According to DFT (r2SCAN), a (010)-oriented surface of La4NiSn8 in Pmm2, no. 25 (outermost layer La2Sn4, subsurface La2NiSn4) has an electron work function of 3.65 eV.